Computed values

[ωB97M-V//ωB97X-D3(BJ)] unimolecular decomposition SO2Cl2⁻ → O⁻ + SOCl2 in vacuum (remark: not checked against measurements): ΔE of dissociation at 0 K = 5.23 eV